First-principles data

Compound; Symmetry; System; Method; WF [eV]
Sr3Al2Ge4; C2/m; (20-1)-oriented surface, Ge termination above Al; r2SCAN; 3.92